Calculated properties

Ga4AlP4Sb (Imm2, #44) / DFT-r2SCAN / lowest q = 0 optical phonon frequency ν_opt (minus sign if imaginary) 68.81 cm-1
Sn3Si2 (Imm2, #44) / TASK (remark: doubtful: the gap is so narrow that the bands may be crossed or inverted) / calculated Eg^dir 0.061 eV
CrB-type ScGa / r2SCAN+D3(BJ)-ATM / electronic density of states near the Fermi level (within about 0.2 eV) 0.770 states/eV per atom / ⟨vF⟩ 3.233 10⁵ m/s / directionally averaged bare plasma frequency 3.621 eV / product of resistivity and electron mean free path, averaged over directions 13.82 10⁻¹⁶ Ω m²
RhAgCu2 (Pmm2, #25) / DFT (LDA) / electronic density of states near the Fermi level (within about 0.2 eV) 0.757 states/eV per atom / ⟨vF⟩ 3.486 10⁵ m/s
CdIn2SnN4 (I-42m, #121) / DFT-HSE06 / effective mass of electrons 0.06 m₀
Ga3AlBi3As (Pm, #6), on the lattice of Ga3AlSb3As / DFT-r2SCAN (remark: without LO-TO splitting) / highest phonon wavenumber at q = 0 (without LO–TO splitting) 353 cm-1
As4SeS (P-1, #2) / r2SCAN+rVV10 (remark: doubtful: the gap is so narrow that the bands may be inverted) / orientationally averaged effective hole mass (harmonic average) 0.713 m₀
MoW2 (Cmme, #67), on the lattice of TaW2 / DFT-r2SCAN / average distance from each atom to its closest neighbor 2.771 Å / avg. NN distance at the Mo site (14 neighbors) 2.961 Å
CaBaSe2 (R-3m, #166) / PBEsol+D3(BJ) / enthalpy of formation -2.05 eV atom⁻¹
AgInTe2 (I-42m, #121) / DFT-PBEsol / Hill-averaged shear modulus GH 5.53 GPa / VRH Young's modulus 14.98 GPa / C11 34.13 GPa / C12 29.23 GPa / C13 7.54 GPa / C33 17.96 GPa
Ti2N2O (C2/m, #12) / DFT-PBEsol (remark: without LO-TO splitting) / highest phonon wavenumber at q = 0 (without LO–TO splitting) 684 cm-1
ScCuAl2 (P4/mmm, #123) / OFR2 / calculated electronic band gap 0.00 eV
Mg4SeTe3 (R3m, #160), -2.4% biaxial strain in the (0001) plane / DFT-PBEsol / mean atomic volume 30.6 Å3/atom
Ga3AsSb2 (P-4m2, #115) / DFT-HSE06 (remark: doubtful: it includes the strain energy of another functional's geometry) / enthalpy of formation -0.29 eV atom⁻¹
Hf4AlN2Te (P-6m2) / DFT-r2SCAN / enthalpy of formation -1.07 eV atom⁻¹
ScGa2AlN4 (Cmmm), +1% biaxial strain in the (010) plane / DFT-r2SCAN / strain energy 2.100 meV per atom / ⟨σ∥⟩ (tension positive) 3.557 GPa